Calculated properties

Within r2SCAN molecular dynamics, the recoil ejection of MoCl3 from the surface of one-layer MoS2 bearing 2.9 added Cl atoms per nm² (single trajectory, 1.534 eV kick to the whole MoCl3 group along the outward normal (2 Mo-S surface bonds, Mo 2.06 Å below the topmost atom), 1.40 nm² cell at 0 K, fragment taken as the kicked atoms with the ligands they carried, less any lost on the way) is found to have a kinetic energy of the departing fragment along the surface normal at t = 45.73 fs of 0.94 eV, a kinetic energy of the departing fragment along the surface normal at t = 117.92 fs of 0.28 eV and a kinetic energy of the departing fragment along the surface normal at t = 245.32 fs of 0.15 eV.